We ran r2SCAN on the (110) face of Nb2InSrO6 [Fm-3m] and found that its workfunction is 3.19 eV.
When the (102) face of AuPt3Si [P4/nmm] is calculated with r2SCAN, the workfunction is 5.24 eV.